DFT results

When F-containing a-HfO2 with 5.0 HF/nm² adsorbed (rearranged structure) (periodic surface cell, 1.20 nm² in area) is calculated with HSE06//r²SCAN+rVV10 (remark: a rebuilt layer, which a real surface needn't reach; one patch of a glass that a learned potential made), the modification-induced vacuum level shift, measured against the potential deep inside the slab is -0.06 eV.
When cleavage of the NiI–O bond in gas-phase NiOI is calculated with PBE0-D3(BJ)//ωB97X-D3(BJ) (remark: not checked against measurements; the double hybrid and the other functionals disagree), the bond dissociation energy D_0 is 3.22 eV.
We ran scalar-relativistic r²SCAN on a pair of neutral Rb and Re atoms in vacuum (collision: head-on, energy: CM frame, electronic state: lowest found) (remark: not checked against measurements; lacks spin-orbit coupling, which matters here) and found that its classical turning point at 1 eV is 2.341 Å, its classical turning point at 3 eV is 2.067 Å, its classical turning point at 10 eV is 1.738 Å, its classical turning point at 30 eV is 1.476 Å and its classical turning point at 100 eV is 1.186 Å.
We ran scalar-relativistic Hartree-Fock on a neutral Ar atom interacting with a second neutral Ar atom in vacuum (zero of energy at infinitely separated atoms, lowest electronic state obtained) (remark: the same calculation in r2SCAN missed its lab check on noble gases' repulsion below 80 eV) and found that its energy relative to the separated atoms at R = 0.15 Å is 11309.5 eV, its energy relative to the separated atoms at R = 0.2 Å is 6502.5 eV, its energy relative to the separated atoms at R = 0.25 Å is 4154.4 eV, its energy relative to the separated atoms at R = 0.3 Å is 2871.7 eV, its energy relative to the separated atoms at R = 0.35 Å is 1983.9 eV and its energy relative to the separated atoms at R = 0.4 Å is 1411.4 eV.